DFT results

We ran hybrid DFT (HSE06) on Ta4AgAu (P1) (remark: doubtful: it includes the strain energy of another functional's geometry) and found that its alloy formation enthalpy from the C2/m parent compounds Ta2Au and Ta2Ag is -0.117 meV/atom.